{"formula": "Pd2P", "sg": "No. 225", "xc": "DFT (r2SCAN)", "interband ε2 (0.5 eV)": 27, "interband ε2 (0.75 eV)": 30, "interband ε2 (1 eV)": 17, "interband ε2 (1.25 eV)": 9.1, "interband ε2 (1.5 eV)": 6.8, "interband ε2 (2 eV)": 6.2}
{"formula": "Rh2NiAl", "sg": "No. 123", "xc": "DFT (r2SCAN)", "interband ε2 (0.5 eV)": 66, "interband ε2 (0.75 eV)": 73, "interband ε2 (1 eV)": 57, "interband ε2 (1.25 eV)": 39, "interband ε2 (1.5 eV)": 33, "interband ε2 (2 eV)": 26}
{"formula": "Ag2IrO5", "sg": "No. 15", "xc": "DFT (r2SCAN)", "interband ε2 (0.5 eV)": 46, "interband ε2 (0.75 eV)": 46, "interband ε2 (1 eV)": 31, "interband ε2 (1.25 eV)": 21, "interband ε2 (1.5 eV)": 19, "interband ε2 (2 eV)": 8.7}
{"formula": "YMgCuGa", "sg": "No. 216", "xc": "DFT (r2SCAN)", "interband ε2 (0.5 eV)": 12, "interband ε2 (0.75 eV)": 15, "interband ε2 (1 eV)": 23, "interband ε2 (1.25 eV)": 27, "interband ε2 (1.5 eV)": 21, "interband ε2 (2 eV)": 14}
{"formula": "Ca2ZnAl", "sg": "No. 225", "xc": "DFT (r2SCAN)", "interband ε2 (0.5 eV)": 39, "interband ε2 (0.75 eV)": 11, "interband ε2 (1 eV)": 7.1, "interband ε2 (1.25 eV)": 6.5, "interband ε2 (1.5 eV)": 9.0, "interband ε2 (2 eV)": 13}
{"formula": "YInAl", "sg": "No. 187", "xc": "DFT (r2SCAN)", "interband ε2 (0.5 eV)": 11, "interband ε2 (0.75 eV)": 22, "interband ε2 (1 eV)": 29, "interband ε2 (1.25 eV)": 28, "interband ε2 (1.5 eV)": 24, "interband ε2 (2 eV)": 22}
{"formula": "rutile-type chromium dioxide", "xc": "r²SCAN+U", "interband ε2 (0.5 eV)": 16, "interband ε2 (0.75 eV)": 16, "interband ε2 (1 eV)": 16, "interband ε2 (1.25 eV)": 11, "interband ε2 (1.5 eV)": 7.4, "interband ε2 (2 eV)": 2.0}
{"formula": "Hf2Co3Ga", "sg": "No. 194", "xc": "DFT (r2SCAN)", "interband ε2 (0.5 eV)": 90, "interband ε2 (0.75 eV)": 64, "interband ε2 (1 eV)": 44, "interband ε2 (1.25 eV)": 37, "interband ε2 (1.5 eV)": 37, "interband ε2 (2 eV)": 23}
{"formula": "Y3Mg2Pd4", "sg": "C2/m", "xc": "DFT (r2SCAN)", "interband ε2 (0.5 eV)": 93, "interband ε2 (0.75 eV)": 53, "interband ε2 (1 eV)": 35, "interband ε2 (1.25 eV)": 25, "interband ε2 (1.5 eV)": 17, "interband ε2 (2 eV)": 11}
{"formula": "TiVAl6", "sg": "No. 123", "xc": "DFT (r2SCAN)", "interband ε2 (0.5 eV)": 67, "interband ε2 (0.75 eV)": 48, "interband ε2 (1 eV)": 31, "interband ε2 (1.25 eV)": 23, "interband ε2 (1.5 eV)": 19, "interband ε2 (2 eV)": 21}
{"formula": "TiRh4Al3", "sg": "No. 123", "xc": "DFT (r2SCAN)", "interband ε2 (0.5 eV)": 25, "interband ε2 (0.75 eV)": 16, "interband ε2 (1 eV)": 19, "interband ε2 (1.25 eV)": 17, "interband ε2 (1.5 eV)": 9.9, "interband ε2 (2 eV)": 12}
{"formula": "YRh2Sn", "sg": "No. 194", "xc": "DFT (r2SCAN)", "interband ε2 (0.5 eV)": 86, "interband ε2 (0.75 eV)": 40, "interband ε2 (1 eV)": 29, "interband ε2 (1.25 eV)": 29, "interband ε2 (1.5 eV)": 26, "interband ε2 (2 eV)": 16}
{"formula": "BaAuSb2", "sg": "No. 63", "xc": "r²SCAN+rVV10", "interband ε2 (0.5 eV)": 22, "interband ε2 (0.75 eV)": 10, "interband ε2 (1 eV)": 11, "interband ε2 (1.25 eV)": 10, "interband ε2 (1.5 eV)": 8.9, "interband ε2 (2 eV)": 11}
{"formula": "Nb5Ir", "sg": "Cmmm", "xc": "DFT (r2SCAN)", "interband ε2 (0.5 eV)": 106, "interband ε2 (0.75 eV)": 70, "interband ε2 (1 eV)": 55, "interband ε2 (1.25 eV)": 48, "interband ε2 (1.5 eV)": 45, "interband ε2 (2 eV)": 31}
{"formula": "Ti4Fe5Zn", "sg": "P4/mmm", "xc": "DFT (r2SCAN)", "interband ε2 (0.5 eV)": 76, "interband ε2 (0.75 eV)": 48, "interband ε2 (1 eV)": 32, "interband ε2 (1.25 eV)": 22, "interband ε2 (1.5 eV)": 18, "interband ε2 (2 eV)": 17}
{"formula": "Sc4GaS2", "sg": "No. 63", "xc": "DFT (r2SCAN)", "interband ε2 (3 eV)": 8.9, "interband ε2 (5 eV)": 7.4}